DFT results

1. ScS [Immm]: GGA-PBE density of states within about 0.4 eV of the Fermi level 0.543 states/eV per atom, Drude plasma energy (mean over directions) 6.509 eV, resistivity times mean free path, ρλ (mean over directions) 8.715 10⁻¹⁶ Ω m²